rutile TiO2, (111) film at +3% biaxial strain, space group Cc, the ideal rutile cell's axes a ≤ b, single domain at 0 K and fixed strain; LDA (remark: the same calculation in r2SCAN+rVV10 missed its lab check; functionals disagree on how polar it is; the cell is polar, so this may be a frozen ferroelectric's response; undoped rutile TiO2 comes out much too soft); effective dielectric constant perpendicular to the film plane over a ±1 MV/cm field range: 221; out-of-plane polarization change ΔP⊥ under a field of 1 MV/cm applied in the stiffer sense: 18.49 μC/cm²; volumetric energy storage density (ESD) at 1 MV/cm across the film thickness in the stiffer bias polarity: 8.93 J/cm³
rutile TiO2, (101) film strained 25% of the way to the lattice of RhO2, space group P21/c, the ideal rutile cell's axes, single domain at 0 K and fixed strain; PBEsol (remark: the same calculation in r2SCAN+rVV10 missed its lab check; its symmetry isn't settled; undoped rutile TiO2 comes out much too soft); effective dielectric constant perpendicular to the film plane over a ±1 MV/cm field range: 352; P_ind normal to the film (E = 1 MV/cm): 31.07 μC/cm²; energy density ∫E dP on charging to 1 MV/cm along the surface normal: 10.77 J/cm³
rutile TiO₂ with 2 Al_Ti and 1 V_O per 8-f.u. cell, single-domain epitaxial (001) film at 0 K, biaxial strain of +2%, fixed cell, most stable of the arrangements tested, Cm phase, ideal rutile frame with a ≤ b; PBEsol (remark: the same calculation in r2SCAN+rVV10 missed its lab check; the cell is polar, so this may be a frozen ferroelectric's response; undoped rutile TiO2 comes out much too soft); effective dielectric constant perpendicular to the film plane over a ±1 MV/cm field range: 85.2; out-of-plane polarization change ΔP⊥ under a field of 1 MV/cm applied in the stiffer sense: 6.89 μC/cm²; volumetric energy storage density (ESD) at 1 MV/cm across the film thickness in the stiffer bias polarity: 3.30 J/cm³
perovskite-structured SrTiO₃, (001) epi film, biaxial strain 0%, SG P1, pc axes a ≤ b, single domain, 0 K, const. strain; LDA (remark: the same calculation in r2SCAN+rVV10 missed its lab check; functionals disagree on how polar it is; the cell is polar, so this may be a frozen ferroelectric's response; its symmetry isn't settled; omits the quantum motion that keeps real SrTiO3 non-polar); effective dielectric constant perpendicular to the film plane over a ±1 MV/cm field range: 247; out-of-plane polarization change ΔP⊥ under a field of 1 MV/cm applied in the stiffer sense: 20.95 μC/cm²; volumetric energy storage density (ESD) at 1 MV/cm across the film thickness in the stiffer bias polarity: 8.01 J/cm³
Zr-doped SrTiO₃ perovskite (1 Zr replacing Ti per 4 f.u.), (001) epi film, biaxial strain -1%, SG P1, pc axes a ≤ b, single domain, 0 K, const. strain; LDA (remark: the same calculation in r2SCAN+rVV10 missed its lab check; for one orientation of the dopants; the cell is polar, so this may be a frozen ferroelectric's response; omits the quantum motion that keeps real SrTiO3 non-polar); effective dielectric constant perpendicular to the film plane over a ±1 MV/cm field range: 48.2; out-of-plane polarization change ΔP⊥ under a field of 1 MV/cm applied in the stiffer sense: 3.74 μC/cm²; volumetric energy storage density (ESD) at 1 MV/cm across the film thickness in the stiffer bias polarity: 1.83 J/cm³
TiO₂ in the rutile structure with Zr occupying 5 of the Ti sites in 8 formula units, one quasi-random cell, stress-free, space group Imm2, the ideal rutile cell's axes a ≤ b, single domain at 0 K and fixed strain; PBEsol (remark: the same calculation in r2SCAN+rVV10 missed its lab check; the cell is polar, so this may be a frozen ferroelectric's response; undoped rutile TiO2 comes out much too soft); differential permittivity along c averaged over fields from −1 to +1 MV/cm: 59.0; field-induced polarization at 1 MV/cm along the c axis: 5.14 μC/cm²; energy storage density at 1 MV/cm along c: 2.54 J/cm³
Ruddlesden-Popper-type Ca₂HfO₄, stress-free, space group Pbca, the ideal Ruddlesden-Popper cell's axes a ≤ b, single domain at 0 K and fixed strain; PBEsol (remark: not checked against measurements); large-signal permittivity along b over ±1 MV/cm: 20.9; b-axis polarisation at 1 MV/cm relative to zero field: 1.76 μC/cm²; stored energy density U under an electric field of 1 MV/cm along b: 0.88 J/cm³
rutile TiO₂ with 2 La_Ti and 1 V_O per 8-f.u. cell, (101) film commensurately strained to a MoO₂ substrate, minimum-energy configuration among those examined, P1, ideal rutile crystal axes, single domain, 0 K, all strains held constant; PBEsol (remark: the same calculation in r2SCAN+rVV10 missed its lab check; the rutile cell is probably only metastable; the rutile cell is partly reconstructed; for one orientation of the dopants; undoped rutile TiO2 comes out much too soft); effective dielectric constant perpendicular to the film plane over a ±1 MV/cm field range: 32.2; out-of-plane polarization change ΔP⊥ under a field of 1 MV/cm applied in the stiffer sense: 2.75 μC/cm²; volumetric energy storage density (ESD) at 1 MV/cm across the film thickness in the stiffer bias polarity: 1.37 J/cm³
anatase cell of 8 TiO₂ units with 2 In and 2 Ta occupying Ti positions, stress-free P1̄ cell, most stable atomic arrangement found, axes from the ideal anatase lattice (a ≤ b), evaluated for a single domain at 0 K with strain clamped; PBEsol (remark: the same calculation in r2SCAN+rVV10 missed its lab check); large-signal permittivity along b over ±1 MV/cm: 49.6; b-axis polarisation at 1 MV/cm relative to zero field: 4.30 μC/cm²; stored energy density U under an electric field of 1 MV/cm along b: 2.09 J/cm³
perovskite-structured NdInO₃, orthorhombic Pnma, pseudocubic axes a ≤ b ≤ c, single domain at 0 K, cell clamped at its zero-stress geometry; PBEsol (remark: not checked against measurements); a-axis relative permittivity between −1 and +1 MV/cm: 26.2; Pa(1 MV/cm) − Pa(0): 2.23 μC/cm²; energy-storage density W at E = 1 MV/cm (E ∥ a): 1.11 J/cm³
8-formula-unit CaTiO₃ perovskite supercell with 1 Al substituted for Ti and 1 F for O, most stable configuration found, fully relaxed, P1 symmetry, pseudocubic a ≤ b ≤ c, clamped single-domain values at 0 K; r2SCAN+rVV10 with PBEsol's Born charges and ε∞ (remark: this method missed its lab check; the cell is polar, so this may be a frozen ferroelectric's response; r2SCAN+rVV10 overestimates undoped CaTiO3's permittivity); differential permittivity along c averaged over fields from −1 to +1 MV/cm: 139; P(1 MV/cm) − P(0) along c in the stiffer sense: 9.16 μC/cm²; dielectric energy density at 1 MV/cm along the stiffer of the ±c directions: 3.84 J/cm³; ΔPc at 1 MV/cm (E ∥ c, softer sense): 15.24 μC/cm²; energy storage density at 1 MV/cm in the softer direction along the c axis: 5.99 J/cm³
Sn-doped BaTiO₃ perovskite (7 Sn replacing Ti per 8 f.u.), one quasi-random cell, stress-free, space group Pm-3m, pseudocubic axes a ≤ b ≤ c, single domain at 0 K and fixed strain; r2SCAN+rVV10 with PBEsol's Born charges and ε∞ (remark: not checked against measurements); differential permittivity along c averaged over fields from −1 to +1 MV/cm: 23.6; field-induced polarization at 1 MV/cm along the c axis: 2.00 μC/cm²; energy storage density at 1 MV/cm along c: 1.00 J/cm³